Computed values

Q: What does DFT-PBEsol give for the band of the bend of OH bonded to Ge (the lower in wavenumber of 2 such; one mode per cell) at the reacting site after the step O-H* + SiMe3(NMe2) → O-SiMe3* + HNMe2 on Ge(100)-(2×1), with one OH and one H on each dimer, and every OH on the same side of the row (1.3 nm² cell) (remark: the product may have lower forms)?
A: The harm. freq. is 877 cm-1.